{"compound": "CdTe (001) covered by Pd", "method": "r²SCAN", "interface energy per unit area [J/m²]": -0.03}
{"compound": "Cmcm YGe (010)/Pnnm In4Se3 (010) stack", "method": "r2SCAN+rVV10", "shortest interatomic distance across the interface [Å]": 2.92, "interface dipole barrier [eV]": -1.47}